Computed values

We ran DFT (PBEsol) on Sr2PI (P-3m1) and found that its bulk modulus B0 is 29 GPa.